According to r2SCAN shifted to the HSE06 gap+SOC, hexagonal Tl$_{3}$OAt (P6$_{3}$/mmc) has a n$_{∞}$ of 3.13, an ε$_{∞}$ of 9.80, an index of refraction n for 589 nm light of 4.04, a birefringence Δn at long wavelengths of 0.375, a birefringence (λ = 589 nm) of 0.751 and an E$_{onset}$ (direct absorption, α = 1/μm) of 1.33 eV.
At the r2SCAN+rVV10 shifted to the HSE06 gap level, triclinic ordered GeSe$_{0.75}$S$_{0.25}$ (P$\bar{1}$) shows a n$_{∞}$ of 3.46, an ε$_{∞}$ of 12.0, an index of refraction n for 589 nm light of 4.41, a birefringence Δn at long wavelengths of 0.078, a birefringence (λ = 589 nm) of 0.278 and an E$_{onset}$ (direct absorption, α = 1/μm) of 1.94 eV.